Computed values

otherwise unpassivated GaSb(110) surface, reaction Cl* + H* → HCl(g) (recombinative desorption) at two bonded surface atoms (Ga-Cl and Sb-H), in-plane supercell area 1.58 nm² by r2SCAN+rVV10 → Bader charge of the reacting Sb atom at the transition state -0.24 e, Bader charge of the reacting Ga atom at the transition state 0.56 e, Bader charge of the reacting H atom at the transition state 0.04 e, Bader charge of the reacting Cl atom at the transition state -0.52 e